Calculated properties

r²SCAN gives S1 Se2 Te1 Zr8 (Cm, No. 8) ((1,1) superlattice) a ΔEf of -0.96 eV/atom.